PBEsol predicts that LiInO2 (R-3m, #166) has an E_form of -1.81 eV atom⁻¹. PBEsol predicts that CaZrP2 (R-3m, #166) has an E_form of -1.32 eV atom⁻¹. PBEsol gives LuZnGa2 (P4/mmm, #123) an E_form of -0.48 eV atom⁻¹. r²SCAN gives RbCsAg3AuP2 (Cm, #8) an E_form of -0.29 eV atom⁻¹. PBEsol predicts that CsLaSeTe (R3m, #160) has an E_form of -1.62 eV atom⁻¹. rVV10 gives ZnAsSe2S (P-1) an E_form of -0.20 eV atom⁻¹. HSE06 gives BaBe2As2 (I4/mmm, #139) (remark: doubtful: it includes the strain energy of another functional's geometry) an E_form of -0.76 eV atom⁻¹. RPA@r²SCAN gives TiV2C2 (R-3m, #166) an E_form of -0.66 eV atom⁻¹.